{"formula": "V_O filled by one H in amorphous Ga-Zn-O, Ga:Zn = 2:1", "case": "Zn–H–Ga bridge in charge state 0, Zn–H 1.71 Å, H–Ga 1.76 Å, min. H···O separation 2.45 Å", "xc": "r2SCAN", "remark": "a learned potential made the glass", "net Bader charge of H [e]": -0.49}
{"formula": "gas-phase dissociation Te(iPr)F⁻ → TeF + iPr⁻", "xc": "ωB97M-V//ωB97X-D3(BJ)", "remark": "not checked against measurements", "ΔE of dissociation at 0 K [eV]": 3.41}
{"formula": "bare C54-TiSi2(001)", "case": "In atom (bonded to 3 C, and to 2 Si of the surface) of intact adsorbed InMe3, coverage 0.64 per nm²", "xc": "PBEsol ΔSCF on r²SCAN+rVV10 geometries", "remark": "not checked against measurements; the thin slab distorts; the surface is metastable, as it has a lower form; at best metastable, as a reacted form is lower", "core-level In 3d5/2 binding-energy shift (relative to In bonded to 3 C in gaseous InMe3, after adding the adsorbate-free surface's work function) [eV]": -2.84}
{"formula": "Σ51 (117)[1-10] symmetric tilt grain boundary in diamond-cubic C", "xc": "r2SCAN", "remark": "a lower structure may exist", "largest interstitial void radius, measured to the nearest nucleus [angstrom]": 1.98}
{"formula": "polar orthorhombic (Pca21) Hf0.5Zr0.5O2 with Lu on 12.5% of the cation sites and compensating vacancies on 3.12% of the O sites", "case": "stress-free, one quasi-random Hf14Zr14Lu4O62 cell, uniform polarization reversal through the tetragonal structure", "xc": "HSE06 on r²SCAN+rVV10 geometries", "computed band-gap energy (at the transition state) [eV]": 5.40}
{"formula": "surface reaction SiCl2* → SiCl* + Cl* on the Ni-terminated δ-Ni2Si(100) surface (axes b < a < c)", "xc": "harmonic transition-state theory on rev-vdW-DF2", "remark": "this method missed its lab check on barriers", "log10 of the rate constant of the forward reaction in s⁻¹ at 200 °C": 11.6, "log10 of the rate constant of the forward reaction in s⁻¹ at 300 °C": 11.8, "log10 of the rate constant of the forward reaction in s⁻¹ at 400 °C": 11.9, "log10 of the reverse rate coefficient in s⁻¹ per surface site at 300 °C, for unit coverages of the reacting species": 10.3, "log10 γ at 300 °C, γ = reaction probability per gas-surface collision": 0.0}
{"formula": "gas-phase reaction TiF4 + HCl → TiClF3 + HF", "xc": "transition-state theory with Eckart tunneling on ωB97M-V//ωB97X-D3(BJ)", "remark": "this method missed its lab check on rates", "log10(k∞/k_coll) at 100 °C": -10.8, "log10(k∞/k_coll) at 200 °C": -9.3, "log10(k∞/k_coll) at 300 °C": -8.2, "log10(k∞/k_coll) at 400 °C": -7.5}
{"formula": "a 5-atom Bi cluster on Si(100)-(2×1), with one H on each dimer atom", "case": "lowest flat-lying form", "xc": "r²SCAN+rVV10", "remark": "the flat form isn't level", "shortest intracluster Bi–Bi distance [angstrom]": 2.85, "shortest distance to a surface H atom [angstrom]": 3.02, "sum of the Bader charges of the cluster atoms [e]": 0.11, "Hirshfeld net spin population N↑ − N↓ of the cluster [μB]": 1.0, "cluster–substrate binding energy excluding the relaxation of the detached cluster (positive = bound) [eV]": 0.62}
{"formula": "Al/Ir-terminated IrAl(110) with adsorbed AlH2(CH3)", "xc": "detailed balance with unit sticking on rev-vdW-DF2", "remark": "this method missed its lab check on binding energies; a bond is so stretched that an adsorbate may be little more than its pieces", "log10(k_des/s⁻¹) at 200 °C": -23.0, "log10(k_des/s⁻¹) at 300 °C": -16.1, "log10(k_des/s⁻¹) at 400 °C": -11.3}
{"formula": "isolated system of one neutral yttrium atom and one neutral rhenium atom", "case": "lowest-energy electronic solution found, head-on encounter, energy as ECM", "xc": "scalar-relativistic CCSD(T)", "remark": "not checked against measurements", "apsis of the collision at 300 eV [angstrom]": 0.941, "apsis of the collision at 1000 eV [angstrom]": 0.703}
{"formula": "clean c-TaN(100) with a distorted structure", "case": "Si atom (in Cl2HSi; bonded to H and 2 Cl, and to Ta of the surface) of reacted SiHCl3 (split into Cl2HSi (on Ta) and Cl (on Ta)), areal coverage of 0.65 per square nanometer", "xc": "r²SCAN+rVV10", "remark": "the thin slab distorts; the surface is metastable, as it has a lower form; other products may be lower", "bond distance R(Si–H) [angstrom]": 1.49, "d_min(Si–Cl) [angstrom]": 2.20, "d_max(Si–Cl) [angstrom]": 2.22, "length of the Si-Ta bond to the substrate [angstrom]": 2.60, "height along the surface normal, measured from the adsorbate-free slab's topmost heavy atom [angstrom]": 1.9}
{"formula": "a-HfO2 with an OH site density of 6.7 sites/nm²", "case": "reaction OH* + toluidine → C7H8N* + H2O (toluidine = p-toluidine), cell footprint 1.19 nm²", "xc": "optB88-vdW//r²SCAN+rVV10", "remark": "not checked against measurements; one patch of a glass that a learned potential made", "adsorbed-product state energy with respect to the isolated reactants [eV]": -0.45, "E(separated products) − E(separated reactants) [eV]": 0.47, "ΔEr for non-interacting reactants going to non-interacting products, with the surface annealed [eV]": 0.21, "energy of desorption of the volatile product [eV]": 0.92}
{"formula": "W interstitial inside the layer of free-standing monolayer 2H-WSe2", "xc": "r²SCAN+rVV10", "remark": "the same atoms are lower as another defect; not checked against measurements", "formation energy of the neutral defect relative to bulk bcc W [eV]": 5.69, "defect formation energy in the neutral charge state, W-rich limit [eV]": 5.69, "defect formation energy in the neutral charge state, Se-rich limit [eV]": 7.31}
{"formula": "ruthenium interstitial in amorphous AlN", "case": "q = -1, midgap Fermi level, mean over the most stable site in each supercell", "xc": "DD-PBE0 on r²SCAN geometries", "remark": "not checked against measurements; a learned potential made the glass", "E_sol (ref. free Ru atom) [eV]": -2.34}
{"formula": "perovskite SrTiO3 with 3 Hf for Ti in 8 formula units", "case": "one quasi-random cell, stress-free, space group P1, pseudocubic axes a ≤ b ≤ c, single domain at 0 K and fixed strain", "xc": "PBEsol", "remark": "the same calculation in r2SCAN+rVV10 missed its lab check; the cell is polar, so this may be a frozen ferroelectric's response; omits the quantum motion that keeps real SrTiO3 non-polar", "smallest principal static dielectric constant εs,min": 54.3, "intermediate principal static dielectric constant": 70.2, "largest eigenvalue of the static dielectric tensor": 73.4}
{"formula": "the gas-phase reaction SiCl(CH3)3 + SiH3OSiOSiH3 → Si(CH3)3(SiCl(OSiH3)2)", "case": "second reactant: a molecular model of a twofold Si, which is a silylene; surface modeled: silica", "xc": "r²SCAN-D4//ωB97X-D3(BJ)", "remark": "not checked against measurements", "ΔH_rxn at 298 K [kJ/mol]": -147.0}
{"formula": "β-Si3N4 (0001) with surface densities of 6.0 nm⁻² for NH2 and 6.0 nm⁻² for NH", "case": "C atom (in C6H15O3Si; bonded to 2 H, O and C; one of 3 alike) of the adsorbed product of the step N-H* + Si(OEt)4 → N-Si(OEt)3* + EtOH, areal coverage of 0.67 per square nanometer", "xc": "HSE06 ΔSCF on r²SCAN+rVV10 geometries", "remark": "its lab check passed, but had no case like this; the product may have lower forms", "C 1s XPS binding energy referred to the vacuum level of the surface before adsorption and calibrated to a single measured peak [eV]": 290.97}
{"formula": "electron-attachment-induced fragmentation of vapor-phase WOCl2 into WOCl⁻ and neutral Cl", "xc": "ωB97M-V//ωB97X-D3(BJ)", "remark": "not checked against measurements; a ground state's spin is unsure", "thermochemical onset at 0 K [eV]": 2.71}
{"formula": "W", "sg": "No. 229", "case": "diffusion of interstitial boron", "xc": "RPBE + harmonic transition-state theory on rescaled r²SCAN geometries and vibrations", "remark": "the same calculation in r2SCAN missed its lab check on diffusivities", "common logarithm of the diffusion constant in m² s⁻¹ at 100 °C": -27.8, "common logarithm of the diffusion constant in m² s⁻¹ at 400 °C": -18.4, "common logarithm of the diffusion constant in m² s⁻¹ at 800 °C": -13.9, "activation energy for diffusion from the Arrhenius slope at 400 °C [eV]": 1.58, "log10 of the diffusion pre-exponential factor D0 (m²/s) at 400 °C": -6.5}
{"formula": "a-InGaZnO4", "case": "In atom (bonded to 5 O; to 6 O without the defect; 2.58 Å from the defect) at an O vacancy (charge +2; the missing O was bonded to 3 In and 1 Zn; nearest metals In at 2.2 Å, Zn at 2.3 Å, In at 2.4 Å, In at 2.6 Å and Ga at 3.1 Å)", "xc": "r2SCAN", "remark": "such values missed their lab check, which had only other elements; a learned potential made the glass", "¹¹⁵In NQCC (C_Q) [MHz]": 165, "ηQ": 0.31}
{"formula": "zinc-blende GaAs", "sg": "F-43m", "case": "interstitial Si", "xc": "DD-RSH-CAM", "remark": "a lower state may be missing; a further charge may be stable; this method missed its lab check", "maximum stable charge state, q_max [e]": 2}
{"formula": "one Mo atom on free-standing monolayer 1T-PtS2 with one S vacancy in the upper face", "xc": "rev-vdW-DF2 on r²SCAN+rVV10 geometries", "remark": "the same calculation in r2SCAN+rVV10 missed its lab check", "energy at the top of the pass-through barrier, relative to the atom far from the sheet [eV]": -2.87, "transition-state energy for passing through the sheet, relative to an adatom on the pristine sheet [eV]": -0.09}
{"formula": "hydroxyl-terminated α-Al2O3(0001) (15.3 μ-OH/nm²)", "case": "band of the bend of OH bonded to two Al (the 3rd highest in wavenumber of 4 such; 4 modes per cell) at the reacting site after the step O-H* + O-MoF5* → (O)2MoF4* + HF (earlier: MoF6 binds at O-H and loses F as HF), cell covering 1.4 square nanometres", "xc": "r²SCAN+rVV10", "remark": "such values missed their lab check in r2SCAN+rVV10; the product may have lower forms", "ω_harm (lowest mode of the band) [cm⁻¹]": 803, "highest harmonic frequency in the band [cm⁻¹]": 836}
{"formula": "amorphous oxide of Ga and Zn in the atomic ratio 1:5", "case": "O atom (bonded to 3 Zn at 1.93 to 1.96 Å), defect-free quenched configuration #1", "xc": "r2SCAN", "remark": "such values missed their lab check; a learned potential made the glass", "oxygen-17 quadrupolar coupling C_Q [MHz]": 4.32, "ηQ": 0.58}
{"formula": "gas-phase reaction SiH2(NMe2)2 → SiH2(NMe2) + NMe2", "xc": "a collision-limit estimate on r²SCAN-D4//PBE0-D3(BJ)", "remark": "not checked against measurements", "maximum possible log10 k∞ at 200 °C, k∞ in s⁻¹": -18.5, "maximum possible log10 k∞ at 300 °C, k∞ in s⁻¹": -11.7, "maximum possible log10 k∞ at 400 °C, k∞ in s⁻¹": -7.0}
{"formula": "gaseous B(NMe2)2⁺", "case": "singlet, cation of: bis(dimethylamido)boron", "xc": "ωB97X-D3(BJ)", "centre-to-ligand B–N distance [angstrom]": 1.331, "θ_N-B-N [deg]": 180}
{"formula": "substitutional silicon (Si_In) with additional hydrogen near the a-HfO2/a-In3GaZn2O8 heterointerface", "case": "distance from interface 1 into the amorphous In3GaZn2O8: 3.3 Å", "xc": "r2SCAN", "remark": "one site in one model; not checked against measurements", "reaction energy of passivation with H2 as the atomic reservoir, EF at midgap of amorphous In3GaZn2O8 (negative if exothermic) [eV]": -1.26}
{"formula": "P42/nmc-phase ZrO2 whose cation sites are 6.25% Al and whose anion sites are 3.12% F", "case": "fully relaxed Zr30Al2O62F2 supercell, one special quasi-random structure", "xc": "r²SCAN+rVV10", "mean Z* of Al [e]": 3.26, "mean Z* of Zr [e]": 5.36, "mean Z* of O [e]": -2.65, "mean Z* of F [e]": -1.52}
{"formula": "reactant complex of the gas-phase protolysis WH2Cp2 + HCl → WHCp2Cl + H2", "case": "calculated as a singlet", "xc": "ωB97X-D3(BJ)", "H–H distance (bond formed in the reaction) [angstrom]": 1.68, "bond order (Mayer) of the H-H bond created by the reaction": 0.04}
{"formula": "gas-phase reaction between WOCl4 and atomic H yielding WOCl3 and HCl by abstraction", "xc": "ωB97X-D3(BJ)", "distance between the W and Cl atoms of the reacting bond in the first reactant [angstrom]": 2.28, "Mayer bond order of the first reactant's reacting tungsten–chlorine bond": 1.10, "first reactant's Hirshfeld charge on tungsten [e]": 0.69}
{"formula": "β-ZrF4(100) carrying one extra ZrF4 formula unit", "case": "reaction ZrCl3* + F* + SiCl4(g) → ZrCl4* + SiFCl3(g) at the added Zr atom (originally bonded to 6 F), simulation cell with a 1.54 nm² cross-section parallel to the surface", "xc": "rev-vdW-DF2//r²SCAN+rVV10", "remark": "not checked against measurements; a state may be metastable", "reaction energy of the ligand uptake step [eV]": -0.11}
{"formula": "interstitial H at the metastable form of the coincidence interface of Al-terminated θ-CuAl2(001) with N-terminated WC-type TaN(0001)", "case": "one solute per 1.08 nm² of interface, lattice-matched at 3:15 surface cells with a 15° twist, mismatch strain of 0.1% and -3.7% taken up by TaN", "xc": "r2SCAN", "remark": "not checked against measurements; an idealized interface, with no sites tried inside the TaN; the clean interface may be only metastable; a lower structure may exist", "segregation energy at the most stable site, relative to an interstitial site in bulk CuAl2 (negative = favourable) [eV]": -0.50}